Computed values

compound  space group  measured  method  bulk modulus [GPa]
LiH  Fm-3m, No. 225  bulk modulus = 33.1 GPa (0 K, adiabatic, 7Li isotope)  LDA  41
rock-salt SnSb  Fm-3m  -  PW91  53
BeAl2Rh3  P-3m1  -  PET-OMAD-S (machine-learned potential)  193
zinc-blende InAs  F-43m  bulk modulus = 57.9 GPa (zincblende)  PBE  48